Within DFT-PBEsol, In substituting for Ga in GaCoY [P31m, no. 157] (sublattice concentration 1/9) (remark: doubtful: the cells may differ in a second way, such as a distortion that only some of them made, so their differences needn't come from the stated change) is found to have an electronic DOS in a window of about ±0.4 eV centered on the Fermi energy of 0.827 states/eV per atom.
Within optB88-vdW, a neutral Pd vacancy (site 4 of 5) in NbPd14Zn [P4/mmm] (32-atom cell) is found to have an electronic DOS in a window of about ±0.4 eV centered on the Fermi energy of 0.966 states/eV per atom.